First-principles data

When the (101) face of Th₃Cr₂N₆ [I4/mmm, no. 139] is calculated with r2SCAN, the specific surface energy is 1.39 J/m².
We ran r2SCAN on the (100) face of TiLiO₂ [I4₁/amd, no. 141] and found that its specific surface energy is 1.13 J/m².
We ran HSE06 on Ba₃Si₂As₄ [C2/c, no. 15] and found that its calculated energy gap is 1.35 eV.
When Hf₃YN₄ [Cmmm, no. 65] is calculated with r2SCAN, the modulus of rigidity (G) is 170 GPa and the elastic modulus (E) is 417 GPa.
When the (213) surface of TiMnPt2 [I4/mmm] is calculated with r2SCAN, the electron work function is 4.32 eV.
We ran r2SCAN on InTi₃O [Pm-3m, no. 221] (remark: the magnetic order is undecided) and found that its magnetic moment per atom is 0.62 μB per atom.
We ran HSE06 on Cd₂BaCl₆ [P-31m, no. 162] and found that its calculated Eg^dir is 5.57 eV.
We ran vdW-DF-cx on Hf₅Te₄ [I4/m, no. 87] and found that its atomic volume is 23.4 Å³/atom.